1. ZnInPS (I212121): DFT (r2SCAN) ΔE_f -0.6 eV atom⁻¹
2. cubic K2PtBr6 (Fm-3m): DFT (r2SCAN) calculated band gap 1.4 eV
3. Cs2CoPdF6 (cesium cobalt palladium fluoride) (P4/mmm): r2SCAN+U density 5.68 g cm⁻³, E_hull (compound itself excluded from the hull) 10 meV/atom
4. Cs3AlH4I2 (C2): DFT (r2SCAN) density 3.52 g cm⁻³, E_hull (compound itself excluded from the hull) 25 meV/atom, cohesive energy 2.61 eV atom⁻¹